Simulation summary

Within DFT-r2SCAN, an In atom (with a share of the trapped electrons; neighbours O at 2.15, 2.18, 2.18 and 2.22 Å; nearest metal In at 2.90 Å; 1.77 Å from the defect) at an O vacancy holding one H (charge -1; as H on metal; the missing O was bonded to 4 In; nearest metals In at 1.7 Å, In at 1.8 Å, In at 2.2 Å, In at 2.4 Å and Zn at 3.2 Å) in a-InGaZnO (In:Ga:Zn = 5:1:3) (remark: a learned potential made the glass; it may ionize in a larger cell; metals trap two of the electrons, and in HSE06 such forms are almost never as stable as charge +1) is found to have a sphere-projected s population difference for the same atom (defective minus defect-free) of 0.08. The Ni-F pair (Ni on Cu's site and F on Cu's site) in Cu [Fm-3m] (108-site supercell, 2.09 Å apart, on lattice sites 2.53 Å apart, sharing 4 host neighbours) was studied in DFT-r2SCAN, where its magnetic moment on the Ni atom equals 0.16 μB and its magnetic moment on the F atom equals 0.01 μB. A free-standing [111] nanowire (d = 0.83 nm) of Co [Fm$\bar{3}$m] (longitudinal transport at 300 K, 31 atoms per period) was studied in RPBE on rescaled PBEsol geometries (remark: not checked against measurements; a lower magnetic state may have been missed), where its ballistic quantum conductance at ΔE$_{F}$ = -0.2 eV equals 5.41 G₀, its ballistic quantum conductance at ΔE$_{F}$ = -0.1 eV equals 4.45 G₀, its ballistic quantum conductance at ΔE$_{F}$ = +0.1 eV equals 3.67 G₀ and its ballistic quantum conductance at ΔE$_{F}$ = +0.2 eV equals 4.36 G₀. Within r²SCAN+rVV10, the band of the free O-H stretch of hydrogen-bonded OH2 bonded to Y (one mode per cell) at the reacting site before the step Y-O-H* + HfCl4 → Y-O-HfCl3* + HCl (earlier: YCp3 binds at O-H and loses Cp as CpH, then H2O replaces the grafted group's Cp with OH, releasing CpH (twice)) on hydroxylated α-cristobalite SiO$_{2}$(101) (single silanols, 4.9 OH/nm²) (simulation cell of 1.6 nm²) (remark: such values missed their lab check in r2SCAN+rVV10; one OH had gained or lost an atom beforehand, which the equation doesn't show; noisy force constants) is found to have a vibrational frequency in the harmonic approximation of 3804 1/cm and a harmonic freq. (deuterated, H → D) of 2771 1/cm. Within ωB97M-V/C-PCM//B3LYP-D4, the aqueous cleavage of the Si-N bond of Si(NHSiH3)2(OH)-NHSiH3 (a cluster model of silicon nitride) by water (helped by acetic acid) (3 further explicit waters, etchant at 1 mol/L, an alternative to the lowest path found, associative path) (remark: this method missed its lab check; ωB97M-V's Si-N barriers are far below those from measured etch rates) is found to have a largest free energy barrier at 25 °C measured from the reactants or any preceding minimum of 72.3 kJ/mol. the transition state of the gas-phase protolysis Mo(CH2CHCH2)Cp(CO)2 + (CH3)3CNH2 → Mo((CH3)3CNH)Cp(CO)2 + CH3CHCH2 (on the singlet potential energy surface) was studied in ωB97X-D3(BJ), where its bond-breaking Mo···C distance equals 2.59 Å, its MBO of the breaking Mo–C bond equals 0.70, its bond-breaking H···N distance equals 1.41 Å, its MBO of the breaking H–N bond equals 0.30, its r(Mo–N) for the bond being formed equals 2.15 Å and its forming-bond Mo-N Mayer BO equals 0.58. B at a vacancy trap on the C sublattice of Ti$_{2}$CN [I4$_{1}$/amd] (B in 6-fold Ti coordination) was studied in DFT-r2SCAN, where its smallest ħω of the three localized B modes in a rigid host lattice equals 81 meV, its intermediate ħω of the three localized B modes in a rigid host lattice equals 83 meV and its highest vibrational mode energy ħω of B (host atoms fixed) equals 83 meV. A Mg–vacancy defect pair (MgGa–VGa) in monoclinic Ga$_{2}$O$_{3}$ (on Ga bonded to 4 O at 1.84 Å on average and Ga bonded to 6 O at 2.00 Å on average, magnetization 2 μB per cell at charge -2 and 1 μB per cell at charge -3, not the lowest-energy form at charge -3) was studied in HISS (remark: the pair isn't bound at some charges; its two charges lie on unlike sites; such values missed their lab check), where its relaxation energy in charge state -2, from the equilibrium geometry of charge state -3 equals 1.40 eV, its Huang-Rhys parameter for charge state -2, from the relaxed geometry of charge state -3 equals 33, its effective phonon frequency ħΩ for charge state -2 in the -2/-3 configuration coordinate diagram equals 38 meV, its relaxation energy in charge state -3, from the equilibrium geometry of charge state -2 equals 1.43 eV, its Huang-Rhys parameter for charge state -3, from the relaxed geometry of charge state -2 equals 31 and its effective phonon frequency ħΩ for charge state -3 in the -2/-3 configuration coordinate diagram equals 41 meV. The reaction Si-H* + Mn(EtCp)2 → Si-Mn(EtCp)* + EtCpH (ligand exchange on a hydrogen-ended surface) on 2×1-reconstructed Si(100) with each dimer atom terminated by one H (surface supercell of 1.18 nm²) was studied in rev-vdW-DF2//r²SCAN+rVV10 (remark: not checked against measurements; the gas's spin state is unsure; the path was followed in a higher electronic state), where its reaction energy excluding product desorption (separated reactants to adsorbed products) equals -1.29 eV. Within rev-vdW-DF2, the band of the O-H stretch of OH bonded to Ga (one mode per cell) at the reacting site after the step O-SiH3* + H2O → O-SiH2(OH)* + H2 (earlier: SiH3(NiPr2) binds at O-H and loses NiPr2 as HNiPr2) on a-InGaZnO$_{4}$ (6.9 OH/nm²) (simulation cell of 1.2 nm²) (remark: not checked against measurements; one small patch, and a learned potential made the glass; the product may have lower forms) is found to have an IR band intensity per simulation cell (electric field along the surface normal) of 1.6 km/mol. layered hexagonal (held flat) GaN with In on 8.33% of the cation sites (clamped to the wurtzite phase's (0001) plane at -1% biaxial strain, one quasi-random Ga44In4N48 cell) was studied in HSE06 on r²SCAN+rVV10 geometries (remark: not checked against measurements), where its valence band maximum relative to that of the wurtzite film, aligned at the anions equals -0.10 eV and its conduction-band edge referenced to that of the wurtzite film, with anion-site alignment equals 0.12 eV. Within r²SCAN-D4//ωB97X-D3(BJ), the reactant complex of the gas-phase ligand exchange Ir(EtCp)(CO)2 + AlH3 → IrH(CO)2 + AlH2(EtCp) (2S+1 = 1) (remark: not checked against measurements) is found to have an enthalpy change from the free reactants at 298 K of -85.7 kJ/mol. the short-circuited IrAl(001)/wz-Zn$_{0.67}$Mg$_{0.33}$O(0001)/IrAl(001) heterostructure with each electrode terminated by its Ir plane (thickness 8 cation layers, zigzag-chain ordering of the minority cation, IrAl in the CsCl structure strained to the film's in-plane lattice, single domain, abrupt interfaces) was studied in r²SCAN+rVV10 (remark: not checked against measurements; the electrode is strained by up to 6.2%; a band edge is near the Fermi level in r2SCAN+rVV10, so carriers may spill into the film), where its out-of-plane polarization change ΔP$_{z}$ from the layered hexagonal phase to the film-center structure at zero field equals 84.7 μC cm⁻² and its electric flux density at the center of the film equals 86.3 μC cm⁻². Within DFT-HSE06, an O3≡Ge• dangling bond near the GeO$_{2}$/Ge(001) interface (3.7 Å into the amorphous GeO2 from interface 2, total charge 0, reaction: Ge-Cl + H2O → Ge-OH + HCl) (remark: one path at one site in one model; not checked against measurements) is found to have an energy of the reaction's starting structure, taking the isolated uncharged passivated site plus H$_{2}$O in vacuum as zero of 0.21 eV, a TS energy vs. isolated neutral passivated site + H$_{2}$O(g) of 0.87 eV and a final-state energy relative to the isolated neutral passivated site and gas-phase H$_{2}$O of -0.20 eV. Within ωB97X-D3(BJ), the exit-channel complex of the gas-phase WH$_{2}$F$_{4}$ + BH$_{3}$ → WH$_{3}$F$_{3}$ + BH$_{2}$F ligand exchange (2S+1 = 1) is found to have an entropy with respect to the infinitely separated reactants (298 K, 1 bar) of -150.9 J/(mol K), a r(F–B) for the extra bond linking the two reactants of 1.53 Å, a bond order (Mayer) of the additional F···B bonding interaction between the reactants of 0.66 and a total Hirshfeld charge of the reactant 1 fragment of 0.10 e. Within r²SCAN on HSE06 geometries, Ni on Al's site in α-Al2O3 [R-3c] (charge -2, spin 1/2, about C1 symmetry, nucleus: O with 3 Al at 1.79 to 1.90 Å and 1 Ni at 2.24 Å, 2.24 Å from the atom with the most spin) is found to have a ¹⁷O NQCC of 2.28 MHz and a net unpaired spin inside the atomic Voronoi polyhedron of 0.027 electrons. Within HISS, a Pb substitutional on Zn (PbZn) in ZnSe (spin magnetic moments of 0 and 1 μB in charge states +2 and +1, respectively) (remark: from an extrapolated curve; such barriers missed their lab check, and real ones can be far lower) is found to have an electron capture barrier E$_{b}$ (classical, CCD, initial charge state q = +2) of 1.36 eV. Within LAK on r²SCAN geometries, an O atom (bonded to 3 Ga; 2.80 Å from the defect) at interstitial H (charge -1; as a hydroxyl; nearest metals Ga at 2.3 Å, Ga at 2.5 Å, Ga at 2.5 Å, Ga at 2.6 Å and Ga at 2.7 Å) in a-InGaZnO (In:Ga:Zn = 1:4:1) (remark: such values missed their lab check; a learned potential made the glass; it may ionize in a larger cell; metals trap two of the electrons, and in HSE06 such forms are almost never as stable as charge +1) is found to have a ¹⁷O quadrupolar coupling constant C_Q of 4.93 MHz. Within harmonic transition-state theory on rev-vdW-DF2, the reaction SiH3CH3* → CH3* + SiH3* on Si-terminated CoSi2(111) precovered with 6.3 CH2CHCH2 per nm² (1.12 nm² cell) (remark: this method missed its lab check on clean surfaces' barriers; the surface itself rearranges; the barrier may be too high, as the path starts above the reactants' lowest state; a structure isn't fully relaxed; the layer rearranges into a higher form than its reference, and a lower one may exist; the search may have missed a lower arrangement of the layer; the barrier may be too low, as DFT didn't follow the whole path) is found to have a log10 k$_{f}$(200 °C) in s⁻¹ of -23.5, a log10 k$_{f}$(300 °C) in s⁻¹ of -17.4 and a log10 k$_{f}$(400 °C) in s⁻¹ of -13.1. Al(CH3)2Cp adsorbed on Al/Cu-terminated θ-CuAl2(101) was studied in optB88-vdW//rev-vdW-DF2 (remark: the same calculation in rev-vdW-DF2 missed its lab check on binding energies), where its harmonic free energy of adsorption at 10 Pa and 200 °C equals 0.06 eV, its harmonic free energy of adsorption at 10 Pa and 300 °C equals 0.33 eV and its harmonic free energy of adsorption at 10 Pa and 400 °C equals 0.61 eV. Within CCSD(T) with measured sublimation enthalpies, the reaction Pt(CH3)2(cod)(g) + 45/4 O2(g) → Pt(s) + 10 CO2(g) + 13/2 H2(g) + 5/2 H2O(g) (cod: 1,5-cyclooctadiene) is found to have a heat of reaction at 298 K (ΔH) of -48.05 eV. Within LAK on r²SCAN geometries, a Zn atom (bonded to 4 O; 3.93 Å from the defect) at two interstitial H from a split H2 (charge 0; as one H on metal and a hydroxyl; the metals nearest to either H are Zn at 1.6 Å, Zn at 1.7 Å, Zn at 2.5 Å, Zn at 2.5 Å and In at 2.7 Å) in amorphous In-Zn oxide (In:Zn = 1:3) (remark: such values missed their lab check; a learned potential made the glass; includes a lasting rearrangement of the glass) is found to have a C_Q(⁶⁷Zn) of -16.0 MHz. Within r²SCAN+rVV10, one Cl2 molecule in amorphous TiSi2O6 (at one cell's lowest site, centred 3.06 Å from the nearest atom of the undisturbed glass, closest contact Cl to O 2.50 Å, at rest) (remark: a learned potential made the glass; for the intact gas, which may also react with the glass) is found to have an atoms-in-molecules (AIM) net molecular charge of -0.04 e, an intramolecular bond length of 1.984 Å, a Δr$_{max}$ of the host atoms of 0.19 Å and a glass-network distortion energy ΔE$_{dist}$ of 0.09 eV. Within DD-PBE0, interstitial H in amorphous In-Hf oxide (In:Hf = 5:1) (155-atom sample no. 4, Fermi level at the conduction band minimum, against ½H2) (remark: a learned potential made the glass; not checked against measurements; includes a lasting rearrangement of the glass) is found to have a formation energy E$_{f}$ at the most favorable site for OH with two neighboring trapped electrons at charge -1 of -1.10 eV. Within PBE0-D3(BJ)/SMD//B3LYP-D4, Si–N bond cleavage in SiF$_{3}$-NHCH$_{3}$ (a cluster model of SiCN) by HF in aqueous solution (plus 3 explicit H2O, etchant conc. 1 M, proceeding associatively) (remark: this method missed its lab check) is found to have a reactant-complex free energy at 25 °C, referenced to the free reactants of 28.0 kJ/mol, a Gibbs free energy of the first transition state (Si-F bond formation and 2 H transfers) relative to the separated reactants at 25 °C of 33.2 kJ/mol, a relative Gibbs energy of intermediate 1 (adduct, 25 °C, separated reactants = 0) of -0.1 kJ/mol, a G$_{rel}$ of intermediate 2 (adduct, 25 °C, reference: reactants at infinite separation) of -57.4 kJ/mol, a relative Gibbs energy of the third transition state (Si-O bond formation, 25 °C, separated reactants = 0) of -41.2 kJ/mol and a Gibbs free energy of the third intermediate (adduct) relative to the separated reactants at 25 °C of -75.3 kJ/mol. A C–C defect pair (CSi–CSi) in beta-Si$_{3}$N$_{4}$ (lowest-energy configuration for each charge state) was studied in DFT-r2SCAN (remark: not checked against measurements), where its Ω$_{rel}$ for q = -2 with E$_{F}$ at the valence-band maximum equals -7.3 Å³, its Ω$_{rel}$ for q = -2 with E$_{F}$ at the conduction-band minimum equals -12.0 Å³, its rate of change of the formation energy with equibiaxial tensile strain in (001), charge -2, Fermi level at the top of the valence band equals 347 meV/%, its strain derivative of the defect formation energy for uniaxial stress along [100] (tensile strain positive), charge state -2, E$_{F}$ at the VBM, minimum over defect orientations equals 36 meV/% and its formation energy change per unit tensile strain under [100] uniaxial stress, highest value over orientations, q = -2, E$_{F}$ at the valence band maximum equals 221 meV/%. the reaction H$_{2}$* → 2 H* on N-precovered (9.6 nm⁻²), Si-terminated tetragonal WSi$_{2}$(112) (A = 1.24 nm²) was studied in harmonic transition-state theory on RPBE//rev-vdW-DF2 (remark: the layer has a lower arrangement that the search missed; the surface itself rearranges; counts from the reactant's rearranged layer; the top may be too high, as its layer is in a higher form than the reactant's; may include a further rebuilding of the surface), where its common logarithm of the reaction probability per surface collision from the gas phase at 300 °C, layer blocking not included equals -16.0. the gas-phase protolysis PtCl2(CO)2 + HBr → PtBrCl(CO)2 + HCl was studied in r²SCAN-D4//ωB97X-D3(BJ) (remark: the same calculation in ωB97M-V missed its lab check on activation energies), where its enthalpy barrier at 298 K with respect to the free reactants on the singlet potential energy surface equals 39.0 kJ/mol. Within harmonic transition-state theory on RPBE//rev-vdW-DF2, the reaction CH3OH* → CH3O* + H* on Ru(10-15) precovered with 1.8 acac per nm² (1.69 nm² cell, acac: acetylacetonate) (remark: the barrier may be too high, as the path starts above the reactants' lowest state; any barrier to entering the layer is left out) is found to have a common logarithm of the reaction probability per surface collision from the gas phase at 300 °C, layer blocking not included of -5.6. [Sr(SO$_{4}$)(OH)(H$_{2}$O)$_{5}$]- (solvent: water) (dodecahedral, singlet, ligand bound by 2 sulfuryl O; ligand, in any protonation state: sulfate) was studied in B3LYP-D4/C-PCM with 12 explicit outer waters, where its mean d(Sr–Osulfuryl) equals 2.633 Å, its ⟨r(Sr–O$_{OH}$)⟩ equals 2.551 Å, its average Sr–OH₂ bond length equals 2.688 Å, its number of solute–outer water hydrogen bonds with the solute as donor equals 6 and its number of H-bonds accepted from outer-shell waters equals 10. A Cl–Ge defect pair (ClO–GeZr) in baddeleyite (ZrO$_{2}$) (charge 0, spin 1/2, on the O site with 3 Zr at a mean 2.09 Å, about C1 symmetry, nucleus: Zr with 6 O at 2.05 to 2.24 Å and 1 Cl at 2.44 Å, 4.57 Å from the atom with the most spin) was studied in PBEsol on HSE06 geometries (remark: this charge is never the stable one; the isotropic part is numerically unsure by about 3 MHz; the isotropic part lacks core polarization), where its a$_{iso}$(⁹¹Zr) equals -7.73 MHz. A N–S defect pair (NP–SP) in InP (q = +1) was studied in DFT-r2SCAN, where its q$_{Bader}$(P) averaged over 3 atoms 5.4 Å from the defect center equals -0.83 e.